Simulation summary

Zr₃NbN₄ [#221]
functional: SevenNet-l3i5 (machine-learned potential)
polycrystalline shear modulus in the Voigt-Reuss-Hill approximation: 113.8 GPa
VRH Young's modulus: 296.7 GPa
elastic constant C11: 482.8 GPa
elastic constant C12: 136.8 GPa
elastic constant C44: 85.43 GPa
Poisson's ratio νH in the Hill approximation: 0.304

TiTaRuCu [#99]
functional: PET-OMat-S (machine-learned potential)
elastic constant C44: 77.73 GPa
Poisson's ratio νH in the Hill approximation: 0.334
longitudinal acoustic velocity (polycrystalline average): 5.101 km s⁻¹
vt (polycrystal): 2.548 km s⁻¹
Debye temperature ΘD from the average sound velocity: 344.9 K